Calculations on a neutral N atom on Si's site in hydrogen-covered Si(001) with a (2×1) reconstruction (2.36 nm² cell) with HSE06-D3(BJ)//r2SCAN+rVV10 (remark: r2SCAN+rVV10 missed its lab check) yield a segregation energy from the ninth atomic layer to the top atomic layer, with that site's H gone to the gas as ½ H2 (negative if favourable) of -1.39 eV.